Simulation summary

alpha-alumina, substitutional Li impurity at the Al site, charge -1, spin 1/2, about C1 symmetry, nucleus: Al with 6 O at 1.86 to 2.01 Å, 2.01 Å from the atom with the most spin | PBEsol on HSE06 geometries (remark: the isotropic part lacks core polarization) | ²⁷Al isotropic hyperfine coupling constant: -10.3 MHz | b(²⁷Al) = (A$_∥$ − A$_{iso}$)/2: 0.45 MHz
wurtzite aluminum nitride (P6$_3$mc), substitutional Sn impurity at the Al site, charge 0, spin 1/2, about Cs symmetry, nucleus: Al with 4 N at 1.89 to 1.90 Å, 5.24 Å from the atom with the most spin, mean of 2 alike | PBEsol on HSE06 geometries (remark: this charge is never the stable one; the isotropic part lacks core polarization) | ²⁷Al isotropic hyperfine coupling constant: 11.6 MHz | b(²⁷Al) = (A$_∥$ − A$_{iso}$)/2: 0.34 MHz